First-principles data

Q: What does DFT-LDA give for GeSi2N4 (P21/m) (+1% biaxial strain in the (001) plane)?
A: The d<sub>max</sub> from Si to its first coordination shell is 1.754 Å and the lattice strain Δd/d<sub>0</sub> of the (001) planes is -0.764 %.

Q: What does DFT (r2SCAN) give for CoPt2RuSi4 (Pm) (at 3 GPa)?
A: The d<sub>max</sub> from Si to its first coordination shell is 2.854 Å and the change in cell volume is -1.417 %.

Task: estimate the DFT (r2SCAN) result for Sn<sub>3</sub>Ge<sub>2</sub>Si (No. 8) (-3.6% uniaxial deformation along [100]).
Answer: d<sub>max</sub> from Si to its first coordination shell 2.607 Å and mean ε<sub>trans</sub> 0.756 %

Task: estimate the DFT-LDA result for Si<sub>2</sub>GeSn (No. 25).
Answer: d<sub>max</sub> from Si to its first coordination shell 2.543 Å

Task: estimate the DFT (PBEsol) result for sinoite (disilicon dinitride oxide) ((010) biaxial strain, ε = -1%).
Answer: d<sub>max</sub> from Si to its first coordination shell 1.730 Å and lattice strain Δd/d<sub>0</sub> of the (010) planes 0.440 %

Q: What does DFT (r2SCAN) give for Ti<sub>2</sub>IrPdSi<sub>4</sub> (No. 6) ((001) biaxial strain, ε = +1.5%)?
A: The d<sub>max</sub> from Si to its first coordination shell is 2.836 Å and the lattice strain Δd/d<sub>0</sub> of the (001) planes is -2.126 %.

Task: estimate the DFT (PBEsol) result for GeSi<sub>3</sub>O<sub>8</sub> (No. 65) ((001) biaxial strain, ε = +1.5%).
Answer: d<sub>max</sub> from Si to its first coordination shell 1.885 Å and lattice strain Δd/d<sub>0</sub> of the (001) planes -0.760 %

Q: What does DFT (PBE) give for NdGeSi (No. 74) ((001) biaxial strain, ε = -3%)?
A: The d<sub>max</sub> from Si to its first coordination shell is 2.498 Å and the lattice strain Δd/d<sub>0</sub> of the (001) planes is 4.005 %.

Q: What does DFT (PBEsol) give for C54 TiSi2 (Fddd) (at 1.5 GPa)?
A: The d<sub>max</sub> from Si to its first coordination shell is 2.757 Å and the change in cell volume is -0.958 %.

Task: estimate the DFT (r2SCAN) result for silica (No. 20) ((100) biaxial strain, ε = -4.5%).
Answer: d<sub>max</sub> from Si to its first coordination shell 1.618 Å and lattice strain Δd/d<sub>0</sub> of the (100) planes -1.466 %

Q: What does DFT (PBEsol) give for SiSn (Cm) (-2% biaxial strain in the (010) plane)?
A: The d<sub>max</sub> from Si to its first coordination shell is 2.649 Å and the lattice strain Δd/d<sub>0</sub> of the (010) planes is 1.444 %.

Q: What does DFT (PBEsol) give for SnGe<sub>2</sub>SiO<sub>8</sub> (No. 71)?
A: The d<sub>max</sub> from Si to its first coordination shell is 1.960 Å.

Task: estimate the DFT (PBEsol) result for ZrPtSi<sub>2</sub> (No. 26) (+1% uniaxial deformation along [010]).
Answer: d<sub>max</sub> from Si to its first coordination shell 3.034 Å and mean ε<sub>trans</sub> -0.442 %

Q: What does DFT (PBEsol) give for HfTiGe<sub>2</sub>Si<sub>2</sub> (No. 5) ((001) biaxial strain, ε = +2.4%)?
A: The d<sub>max</sub> from Si to its first coordination shell is 3.356 Å and the lattice strain Δd/d<sub>0</sub> of the (001) planes is -0.747 %.

Q: What does DFT (PBE) give for GeSiO<sub>4</sub> (No. 9) ((001) biaxial strain, ε = -2.4%)?
A: The d<sub>max</sub> from Si to its first coordination shell is 1.639 Å and the lattice strain Δd/d<sub>0</sub> of the (001) planes is 0.690 %.

Q: What does DFT (PBE) give for SnCSi<sub>2</sub>O<sub>8</sub> (No. 5) (at p = 6 GPa)?
A: The d<sub>max</sub> from Si to its first coordination shell is 1.660 Å and the change in cell volume is -11.87 %.

Q: What does DFT (PBE) give for Si2CGe (R3m) (+1% uniaxial strain along [0001]) (remark: doubtful)?
A: The d<sub>max</sub> from Si to its first coordination shell is 2.049 Å.

Q: What does DFT (PBE) give for Ni-diopside (CaNiSi<sub>2</sub>O<sub>6</sub>) (+1% uniaxial deformation along [001])?
A: The d<sub>max</sub> from Si to its first coordination shell is 1.701 Å and the mean ε<sub>trans</sub> is -0.210 %.

Task: estimate the DFT (PBEsol) result for SiGe (No. 44) ((001) biaxial strain, ε = -1.5%).
Answer: d<sub>max</sub> from Si to its first coordination shell 2.419 Å and lattice strain Δd/d<sub>0</sub> of the (001) planes 1.110 %

Task: estimate the DFT (PBEsol) result for SnSi<sub>3</sub>O<sub>8</sub> (No. 12) (-1% uniaxial deformation along [010]).
Answer: d<sub>max</sub> from Si to its first coordination shell 1.892 Å and mean ε<sub>trans</sub> 0.330 %

Task: estimate the DFT (PBEsol) result for PdPtGeSi (No. 6) ((001) biaxial strain, ε = +1.5%).
Answer: d<sub>max</sub> from Si to its first coordination shell 2.964 Å and lattice strain Δd/d<sub>0</sub> of the (001) planes -1.577 %

Task: estimate the DFT (PBE) result for MnP-type nickel monosilicide ((100) biaxial strain, ε = +1.2%).
Answer: d<sub>max</sub> from Si to its first coordination shell 2.693 Å and lattice strain Δd/d<sub>0</sub> of the (100) planes -0.870 %

Task: estimate the DFT (r2SCAN) result for Hf<sub>3</sub>SiO<sub>8</sub> (No. 71).
Answer: d<sub>max</sub> from Si to its first coordination shell 1.916 Å

Task: estimate the DFT (PBE) result for titanium orthosilicate (No. 65) (+0.8% uniaxial deformation along [100]).
Answer: d<sub>max</sub> from Si to its first coordination shell 1.844 Å and mean ε<sub>trans</sub> -0.126 %